First-principles data

Within r2SCAN molecular dynamics, one impact of a neutral 25 eV He atom on initially clean Si(100)-p(2×2) buckled-dimer surface with F at a coverage of 13.5 × 10¹⁴ cm⁻² (normally incident, aimed 0.72 Å from F at height 1.0 Å and 1.81 Å from Si at depth 0.2 Å, substrate temperature 0 K, depths relative to the highest substrate atom, negative above it) (remark: one trajectory, not a mean) is found to have a gain in potential energy (at 12.9 fs) of 5.00 eV, a gain in potential energy (at 15.1 fs) of 6.48 eV, a gain in potential energy (at 24 fs) of 15.29 eV, a gain in potential energy (at 25.1 fs) of 14.05 eV, a gain in potential energy (at 43.9 fs) of 10.37 eV and a gain in potential energy (at 58.9 fs) of 10.92 eV. Within r2SCAN-D4//ωB97X-D3(BJ), the product complex of the gas-phase ligand exchange Sb(N(CH3)2)3 + Zn(C2H5)2 → Sb(N(CH3)2)2(C2H5) + Zn(N(CH3)2)(C2H5) (S = 0) (remark: not checked against measurements) is found to have an enthalpy at 298 K relative to the separated reactants of -89.4 kJ/mol. Within optB88-vdW//rev-vdW-DF2, the reaction SiH2I2* → SiHI2* + H* on Co/Si-terminated CoSi(100) precovered with 20.5 Co per nm² (1.17 nm² cell) (remark: not checked against measurements; an adsorbed state may be short-lived; it may split as it lands) is found to have a reaction energy (each species adsorbed separately) of -1.55 eV. a single W adatom on Cu(111) with a quarter monolayer of I was studied in r2SCAN+rVV10 (remark: this method missed its lab check on metal adatoms; functionals disagree on its spin; the added element's arrangement is assumed; one such structure, met by chance), where its adsorption energy from the free atom, once it has entered or rearranged the surface equals -4.830 eV.